Q: What does HISS give for K2HF (R-3m)?
A: The calculated energy gap is 5.2 eV.

Q: What does DFT-PBEsol give for the (0001) face of InNi₃ (P6₃/mmc, hexagonal) (film 10.4 angstroms in thickness)?
A: The work function Φ is 4.8 eV.